Computed values

According to rev-vdW-DF2//r²SCAN+rVV10, aniline adsorbed on fluorinated bixbyite Y2O3(111), with 9.3 F per nm² (coverage 0.52 × 10¹⁴ cm⁻², molecular state) (remark: not checked against measurements; one of several forms of this termination) has an adsorption energy (negative if bound) of -0.96 eV.
According to ωB97M-V//r²SCAN+rVV10, SiH2(NEt2)2 adsorbed on hydroxylated bixbyite In2O3(111), with 3.4 bridging OH per nm² (coverage 0.56 × 10¹⁴ cm⁻², molecular state) (remark: not checked against measurements; at best metastable, as a reacted form is lower in r2SCAN+rVV10; a bond of the surface opens) has an adsorption energy (negative if bound) of -1.71 eV.
At the rev-vdW-DF2 level, HNMe2 adsorbed on bare IrO2(110) (coverage 0.83 per nm², intact) (remark: the same calculation in r2SCAN+rVV10 missed its lab check; the thin slab distorts) shows an adsorption energy (negative if bound) of -2.88 eV.
At the rev-vdW-DF2 level, RuCl4(ads) on Al-precovered Ru(0001) with an Al areal density of 13.8 × 10^14 cm⁻² (A = 1.02 nm²) (remark: this method missed its lab check on clean surfaces) shows an adsorption energy (negative if bound) of -5.84 eV.